DFT results

## HCl-modified (2.8 nm⁻²) reconstructed a-SiO2 surface with free OH, recoil ejection of H2O from the surface, centre-of-mass kick of H2O away from the surface along its normal, not covalently bonded, O lying 0.83 Å below the highest atom, 1.45 nm² cell, 0 K
r2SCAN molecular dynamics results
remark: not checked against measurements; may be off, as the trajectory didn't conserve energy well; a learned potential made the glass
estimated final outward KE of escaped H2O following a recoil of 1.018 eV: 0.02 eV